Calculated properties

When Ta2Ni3Ru3 (No. 47) is calculated with r2SCAN meta-GGA, the crystallographic density Dx is 13.15 g/cm3, the decomposition energy (negative if stable) is 10 meV per atom, the energy of cohesion is 6.37 eV/atom and the DOS(EF) is 0.67 per eV per atom.
We ran r2SCAN meta-GGA on Nd6Zn5 (No. 71) and found that its crystallographic density Dx is 6.83 g/cm3, its decomposition energy (negative if stable) is 44 meV per atom and its DOS(EF) is 1.02 per eV per atom.
When La2SnO2 (I4/mmm) is calculated with r²SCAN+rVV10, the crystallographic density Dx is 6.03 g/cm3, the decomposition energy (negative if stable) is 5 meV per atom, the energy of cohesion is 6.30 eV/atom and the DOS(EF) is 0.32 per eV per atom.
When LiTlIn2 (No. 225) is calculated with r²SCAN+rVV10, the crystallographic density Dx is 7.46 g/cm3, the decomposition energy (negative if stable) is 159 meV per atom, the energy of cohesion is 2.35 eV/atom and the DOS(EF) is 0.27 per eV per atom.
When Mg2RuSn (No. 225) is calculated with r2SCAN meta-GGA, the crystallographic density Dx is 6.24 g/cm3, the decomposition energy (negative if stable) is 289 meV per atom, the energy of cohesion is 3.17 eV/atom and the DOS(EF) is 0.40 per eV per atom.
When Ho2Pt2Cd3 (Cmmm) is calculated with r2SCAN meta-GGA, the crystallographic density Dx is 11.34 g/cm3, the decomposition energy (negative if stable) is 40 meV per atom and the DOS(EF) is 0.42 per eV per atom.
We ran r²SCAN+rVV10 on YNi2Si2 (No. 139) and found that its crystallographic density Dx is 5.94 g/cm3, its decomposition energy (negative if stable) is -59 meV per atom, its energy of cohesion is 5.64 eV/atom and its DOS(EF) is 0.60 per eV per atom.
When ordered Sr0.5Ca0.5O2 (No. 5) is calculated with r2SCAN meta-GGA, the crystallographic density Dx is 3.83 g/cm3, the decomposition energy (negative if stable) is 18 meV per atom and the energy of cohesion is 4.64 eV/atom.
When Gd3Sc5O12 (No. 230) is calculated with r2SCAN meta-GGA, the crystallographic density Dx is 5.54 g/cm3, the decomposition energy (negative if stable) is 91 meV per atom and the energy of cohesion is 7.04 eV/atom.
When Mg4Ta6O19 (No. 197) is calculated with r²SCAN+rVV10, the crystallographic density Dx is 7.22 g/cm3, the decomposition energy (negative if stable) is 213 meV per atom and the energy of cohesion is 6.77 eV/atom.
When TiFe4Ni15 (No. 123) is calculated with r2SCAN meta-GGA, the crystallographic density Dx is 8.72 g/cm3, the decomposition energy (negative if stable) is 14 meV per atom, the energy of cohesion is 4.84 eV/atom and the DOS(EF) is 0.59 per eV per atom.
When Nb5B6 (No. 65) is calculated with r2SCAN meta-GGA, the crystallographic density Dx is 7.40 g/cm3, the decomposition energy (negative if stable) is 0 meV per atom, the energy of cohesion is 7.14 eV/atom and the DOS(EF) is 0.27 per eV per atom.
As measured, CaO (Fm-3m) has a density of 3.37 g/cm³ (lime) and a cohesive energy of 1062.1 kJ/mol (atomization enthalpy from thermochemical formation enthalpies). When CaO is calculated with r²SCAN+rVV10, the crystallographic density Dx is 3.41 g/cm3, the decomposition energy (negative if stable) is -976 meV per atom and the energy of cohesion is 5.81 eV/atom.
We ran r2SCAN meta-GGA on delafossite AgScO2 (R-3m) and found that its crystallographic density Dx is 5.57 g/cm3, its decomposition energy (negative if stable) is -32 meV per atom and its energy of cohesion is 5.64 eV/atom.
We ran r2SCAN meta-GGA on Ba3CdNb2O9 (No. 164) and found that its crystallographic density Dx is 6.49 g/cm3, its decomposition energy (negative if stable) is -40 meV per atom and its energy of cohesion is 6.01 eV/atom.
We ran r2SCAN meta-GGA on Zr3TlS (Cmcm) and found that its crystallographic density Dx is 7.97 g/cm3, its decomposition energy (negative if stable) is 9 meV per atom, its energy of cohesion is 5.27 eV/atom and its DOS(EF) is 0.66 per eV per atom.
When Na2Pt(OH)6 (No. 147) is calculated with r²SCAN+rVV10, the crystallographic density Dx is 4.37 g/cm3, the decomposition energy (negative if stable) is -34 meV per atom and the energy of cohesion is 3.86 eV/atom.
When Cd2GeSe4 (No. 121) is calculated with r²SCAN+rVV10, the crystallographic density Dx is 5.21 g/cm3, the decomposition energy (negative if stable) is 10 meV per atom and the energy of cohesion is 3.05 eV/atom.
As measured, FeVO4 (P-1) has a density of 3.6 g/cm³. When CrVO4-type FeVO4 is calculated with r²SCAN+U, the crystallographic density Dx is 3.96 g/cm3 and the decomposition energy (negative if stable) is 4 meV per atom.
We ran r2SCAN meta-GGA on La3Zn3Ga2 (No. 63) and found that its crystallographic density Dx is 6.58 g/cm3, its decomposition energy (negative if stable) is 26 meV per atom, its energy of cohesion is 3.27 eV/atom and its DOS(EF) is 0.60 per eV per atom.
We ran r2SCAN meta-GGA on Rb2MgGeTe4 (No. 121) and found that its crystallographic density Dx is 4.50 g/cm3, its decomposition energy (negative if stable) is -12 meV per atom and its energy of cohesion is 2.88 eV/atom.
Measurements on Cu4GeS4 (P21/c) find a density of 4.789 g/cm³ (single crystal, calculated from X-ray cell). When Cu4GeS4 (No. 14) is calculated with r2SCAN meta-GGA, the crystallographic density Dx is 4.83 g/cm3, the decomposition energy (negative if stable) is 55 meV per atom and the energy of cohesion is 3.80 eV/atom.
When Sc4C3 (No. 220) is calculated with r²SCAN+rVV10, the crystallographic density Dx is 3.87 g/cm3, the decomposition energy (negative if stable) is -57 meV per atom and the energy of cohesion is 6.38 eV/atom.
When Mg2FeO4 (Cmmm) is calculated with r²SCAN+U, the crystallographic density Dx is 3.92 g/cm3 and the decomposition energy (negative if stable) is 65 meV per atom.
When Cu6CrO8Cl (Fm-3m) is calculated with r²SCAN+U, the crystallographic density Dx is 5.46 g/cm3, the decomposition energy (negative if stable) is 23 meV per atom and the DOS(EF) is 0.03 per eV per atom.
We ran r2SCAN meta-GGA on Sc5Pd3 (No. 193) and found that its crystallographic density Dx is 5.75 g/cm3, its decomposition energy (negative if stable) is 35 meV per atom, its energy of cohesion is 4.74 eV/atom and its DOS(EF) is 0.86 per eV per atom.
We ran r2SCAN meta-GGA on Ca2InPN4 (No. 31) and found that its crystallographic density Dx is 4.09 g/cm3, its decomposition energy (negative if stable) is 158 meV per atom and its energy of cohesion is 4.50 eV/atom.
When InVO4 (phase not stated) is measured, the density is 4.61 g/cm³ (crystalline phase). We ran r²SCAN+rVV10 on orthorhombic InVO4 and found that its crystallographic density Dx is 4.77 g/cm3, its decomposition energy (negative if stable) is -55 meV per atom and its energy of cohesion is 5.48 eV/atom.
We ran r2SCAN meta-GGA on CuV2Te4 (No. 6) and found that its crystallographic density Dx is 6.40 g/cm3, its decomposition energy (negative if stable) is 40 meV per atom, its energy of cohesion is 3.62 eV/atom and its DOS(EF) is 0.44 per eV per atom.
When stannite-type CuZn2GaSe4 is calculated with r²SCAN+rVV10, the crystallographic density Dx is 5.48 g/cm3, the decomposition energy (negative if stable) is 4 meV per atom and the energy of cohesion is 3.36 eV/atom.
When CaZnOSe (P63mc) is calculated with r2SCAN meta-GGA, the crystallographic density Dx is 4.45 g/cm3, the decomposition energy (negative if stable) is 27 meV per atom and the energy of cohesion is 4.24 eV/atom.
We ran r2SCAN meta-GGA on ordered Mg0.5Hg0.5Te (No. 122) and found that its crystallographic density Dx is 5.76 g/cm3, its decomposition energy (negative if stable) is 14 meV per atom and its energy of cohesion is 2.29 eV/atom.